We ran PBEsol ΔSCF on r²SCAN+rVV10 geometries on a surface Al atom (bonded to 6 Al, and to C of the adsorbate; 0.6 Å above the adsorbate-free surface's top heavy atom) beside the adsorbed product of the step AlMe3 → AlMe2* + Me* on bare Al(111) (coverage 0.91 per nm²) (remark: its lab check passed, but had no case like this; the product may have lower forms) and found that its Al 2p3/2 core-level binding energy (CLBE, Fermi-level reference, aligned to one measured peak) is 72.62 eV and its ΔEB(Al 2p3/2) relative to the substrate line is -0.02 eV.
When the aqueous conversion of [Mn(C2H4NO2)(OH)(H2O)3] (distorted octahedral, sextet, ligand bound by 1 amine N and 1 carboxyl O) to [Mn(C2H4NO2)(OH)(H2O)2] (trigonal bipyramidal, sextet, ligand bound by 1 amine N and 1 carboxyl O) (balanced by liquid water; ligand, in any protonation state: glycinate) is calculated with PBE0-D3(BJ)/SMD//B3LYP-D4 with no outer waters (remark: not checked against measurements), the standard-state Gibbs free energy change (25 °C) is -7.0 kJ/mol.
When the Li_{Al}–H_{i} center in wurtzite aluminum nitride (charge +1, spin 1, about Cs symmetry, nucleus: Al with 4 N at 1.87 to 1.90 Å, 1.9 Å from the atom with the most spin, mean of 4 alike) is calculated with DD-PBE0 on HSE06 geometries (remark: the ground state is unsure), the quadrupole coupling constant CQ(²⁷Al) is 4.31 MHz and the net unpaired spin inside the atomic Voronoi polyhedron is -0.002 electrons.
We ran optB88-vdW on rev-vdW-DF2 geometries on an ordered monolayer of the amine C4H11N (R-NH2 → RNH2*, R = butyl) on pristine TiC(100) (remark: this kind of calculation missed its lab check) and found that its molecular areal density of lowest energy per molecule (candidates 3.57, 4.29 and 5.36) is 3.57 molecules/nm².